First-principles data

## β-silicon nitride (space group P6₃/m, No. 176), substitutional vanadium impurity at the Si site, charge +1, no free-carrier scattering, 1e20 defects/cm³, averaged over directions
r²SCAN + T-matrix and Boltzmann transport results
remark: this method missed its lab check on dopants that give free carriers; the defect's scattering is probably a little low; this method makes the pure crystal's conductivity far too high
added thermal resistivity at 300 K: 3.3 m K/kW